r2SCAN meta-GGA predicts that an ordered alloy with Mn substituting for 1 of 16 Ru atoms in Ru (space group P63/mmc) (modeled as electrically neutral Ru15Mn in a P-6m2 cell) has a mean lattice constant a (of the host's cell) of 2.698 Å, a mean lattice constant c (of the host's cell) of 4.273 Å and a magnetic moment of Mn of 3.08 μB.
PBEsol ΔSCF on r2SCAN+rVV10 geometries gives a surface O atom (bonded to H and 3 Hf; 2.5 Å below the adsorbate-free surface's top heavy atom) beside intact adsorbed SiMe2Cl2 on OH-terminated amorphous HfO2 (6.7 OH nm⁻²) (adsorption density 0.84 nm⁻²) (remark: its lab check passed, but had no case like this; one small patch, and a learned potential made the glass; at best metastable, as a reacted form is lower; a bond of the surface opens) a core-level O 1s binding energy (from the vacuum level of the adsorbate-free surface, calibrated to one measured line) of 536.92 eV and a core-level O 1s binding-energy shift (relative to the substrate's own line) of 2.41 eV.
binary-encounter-Bethe (BEB) theory on G0W0 levels//ωB97X-D3(BJ) gives gaseous GaBr3(C2H4) (name: tribromo(ethylene)gallium) (remark: not checked against measurements) a total electron-impact ionization cross section at 100 eV of 19.7 Å², a total electron-impact ionization cross section at 200 eV of 15.2 Å², a total electron-impact ionization cross section at 500 eV of 8.87 Å² and a total electron-impact ionization cross section at 1000 eV of 5.41 Å².
PBEsol on HSE06 geometries gives a Si vacancy (charge +1; spin moment 1 μB; 5.8 Å into the 4H-SiC from the interface at the Si face (0001) of 4H-SiC; nearest its centre are C at 0.5 Å, C at 1.6 Å and C at 1.7 Å) in a stack of SiO2 on the polar faces of 4H-SiC (remark: atoms' shifts narrowly missed their lab check; one small model of the interface; atoms move off their sites) an initial-state C 1s binding-energy shift caused by the defect (one atom 3.5 Å from the defect's centre) of 0.64 eV.
r2SCAN+rVV10 predicts that a gain peak (mostly the O-H stretch of hydrogen-bonded OH bonded to Si; the lower in wavenumber of 2 such) in the infrared difference spectrum (after less before, reacting groups only, field normal to the surface, 20 cm-1 line width) of the step Si-O-H* + HfCl4 → Si-O-HfCl3* + HCl (earlier: SiCl4 binds at O-H and loses Cl as HCl, then H2O replaces the grafted group's Cl with OH, releasing HCl (three times)) on OH-terminated α-cristobalite SiO2(101) with 4.9 single Si-OH groups per nm² (1.6 nm² supercell) (remark: not checked against measurements; the product may have lower forms) has an infrared intensity gained (per cell, as that of one line of the same height) of 28 km/mol.
harmonic transition-state theory on r2SCAN+rVV10//rev-vdW-DF2 gives the elementary step Si3H8* → SiH3SiH2SiH2* + H* on tetragonal MoSi2(112) (Si termination) with CO pre-adsorbed at 9.7 per nm² (1.24 nm² surface supercell) (remark: the same calculation in rev-vdW-DF2 missed its lab check on clean surfaces' barriers; the layer has a lower arrangement that the search missed; the surface itself rearranges; counts from the reactant's rearranged layer; the top may be too high, as its layer is in a higher form than the reactant's; may include a further rebuilding of the surface; any barrier to entering the layer is left out) a log10 of the reaction probability per collision from the gas (300 °C, if the layer doesn't block it) of -17.1.
r2SCAN+rVV10 predicts that a free-standing (-111) film of 6 cation layers cut from monoclinic (P21/c) HfO2 (2×1 cell, bare, doped with 2 Y for Hf and 1 O vacancy per 87 Å² cell, dopants in the second cation layer) (remark: this method missed its lab check; includes a move of the O vacancy to the surface) has a segregation energy from the film's middle (negative if favorable) of -0.313 eV per Y.
r2SCAN on HSE06 geometries gives the Mn interstitial in Ge-I (at the measured lattice, charge +1, spin 2, about C3v symmetry, nucleus: Ge with 4 Ge at 2.43 to 2.51 Å and 1 Mn at 2.59 Å, 2.59 Å from the atom with the most spin, mean of 3 alike) a net spin on the atom (in its Voronoi cell) of 0.023 electrons.
RPBE//r2SCAN+rVV10 predicts that the ligand transfer F* + AlCl(CH3)2 → Cl* + AlF(CH3)2, which hands Cl to a top Zr atom (originally bonded to 5 F and 3 O; already with 2 Cl in place of as many F) on fluorinated monoclinic ZrO2(-111), with 18.0 F per nm² (1.33 nm² cell) (remark: r2SCAN+rVV10 missed its lab check on barriers; the starting surface has a lower form; the surface is metastable, as it has a lower form) has an activation barrier (from the adsorbed state) of 0.93 eV, a transition-state energy (relative to the separated reactants) of 0.93 eV and a reverse barrier (from the adsorbed products) of 0.55 eV.
LAK ΔSCF on r2SCAN geometries gives a Zn atom (with a share of the trapped electrons; neighbours O at 1.94, 2.03 and 2.03 Å; nearest metal Zn at 2.47 Å; 1.72 Å from the defect) at an O vacancy (charge 0; the missing O was bonded to 5 Zn; nearest metals Zn at 1.7 Å, Zn at 1.8 Å, Zn at 2.0 Å, Zn at 2.1 Å and Zn at 2.5 Å) in a-In-Zn-O (cation ratio In:Zn = 1:2) (remark: not checked against measurements; a learned potential made the glass; it may ionize in a larger cell) a core-level Zn 2p binding-energy shift (relative to its element's mean in the defect-free film) of -0.17 eV.
r2SCAN meta-GGA gives a pair made of a Si atom occupying a Ga lattice site and a N atom occupying an As lattice site in zinc blende GaAs (space group F-43m) (charge -1, Cs symmetry, local vibrational mode: the 3rd highest of 5) a share of the mode's kinetic energy (on the defect's Si) of 0.50, a share of the mode's kinetic energy (on the defect's N) of 0.23, a share of the mode's kinetic energy (on a Ga 1.97 Å from the defect's N, the higher in share of 2 such) of 0.10, a share of the mode's kinetic energy (on a Ga 1.97 Å from the defect's N, the lower in share of 2 such) of 0.10, a share of the mode's kinetic energy (on a Ga 2.49 Å from the defect's Si) of 0.03 and an angle of the motion from a ⟨111⟩ direction (for the defect's Si) of 19 degrees.
HSE06 hybrid DFT gives O-site N near the a-HfO2/a-InGaZn4O7 interface (a-InGaZn4O7 side, 0.2 Å from interface 2, local coordination 2 Hf + 1 Zn) (remark: one site in one model; one charge is only metastable; the glass itself may hold the carrier; this method missed its lab check) a transition level above valence band of amorphous HfO2 (0/-1) of 2.68 eV and a transition level below conduction band of amorphous HfO2 (0/-1) of 2.88 eV.